According to RPBE, Ag in bcc Mo (lattice diffusion) (remark: the same calculation in r2SCAN missed its lab check) has a migration barrier of the pair of substitutional Ag and a vacancy on Mo sites of 1.25 eV.